DFT results

| crystal | system | functional | remark | result |
|---|---|---|---|---|
| amorphous SiO2 with 4.1 × 10¹⁴ Si-CH3 groups/cm² | etch step (*O)3Si(CH3) + H2O(g) → (*O)3Si(OH) + CH4(g) (H2O replacing CH3), Si site with initial Si-O bond lengths of 1.62, 1.64 and 1.67 Å and Si-C of 1.85 Å, cleavage of the 1.85 Å bond, 1.45 nm² surface cell | transition-state theory on HSE06-D3(BJ)//r2SCAN+rVV10 with a CCSD(T) cluster correction | r2SCAN+rVV10 missed its lab check on barriers; may include the release of crowding strain; one patch of a glass that a learned potential made; one site of one small amorphous model | log10 of the elementary-step rate per free surface site in s⁻¹ from the gas at p = 1 Torr and T = 25 °C -31.3; log10 of the elementary-step rate per free surface site in s⁻¹ from the gas at p = 1 Torr and T = 250 °C -17.1; log10 of the elementary-step rate per free surface site in s⁻¹ from the gas at p = 1 Torr and T = 600 °C -9.3; log10 of the elementary-step rate constant in s⁻¹ from the adsorbed state at T = 25 °C -26.7; log10 of the elementary-step rate constant in s⁻¹ from the adsorbed state at T = 250 °C -10.6; log10 of the elementary-step rate constant in s⁻¹ from the adsorbed state at T = 600 °C -2.1 |
| strained Si(001)-2x1:Cl (+1.5% in-plane, negative for compression) | reaction H(g) + Cl* → HCl(g) (abstraction by a radical) at a surface Si atom, 2.44 nm² simulation cell | transition-state theory on RPBE//r2SCAN+rVV10 | r2SCAN+rVV10 missed its lab check on barriers | common logarithm of the barrier-crossing frequency per free site, in s⁻¹, from the gas at 1 Torr and 400 °C 4.0; common logarithm of the barrier-crossing frequency per free site, in s⁻¹, from the gas at 1 Torr and 600 °C 4.5; common logarithm of the barrier-crossing frequency per free site, in s⁻¹, from the gas at 1 Torr and 800 °C 4.8; common logarithm of the barrier-crossing frequency per free site, in s⁻¹, from the gas at 1 Torr and 1000 °C 5.1 |